Within PBEsol, a neutral Mn vacancy in Cs2TlMnCl6 (Fm-3m) (40-atom cell) is found to have a D(E) averaged from about 0.4 eV below to about 0.4 eV above E_F of 0.127 states/eV per atom, a near-E_F spin polarization of 11.92 %, a total spin moment per cell of 14.56 μ_B and a max. atomic spin moment m_s of 4.088 μ_B.